Q: What does PBEsol give for monoclinic Ga5Sb2As3 (space group Cm, monoclinic)?
A: The formation enthalpy is -0.22 eV/atom.

Task: estimate the PET-MAD-S 1.6 (machine-learned potential) result for trigonal YCuTe2 (space group P-3m1, trigonal).
Answer: formation enthalpy -0.99 eV/atom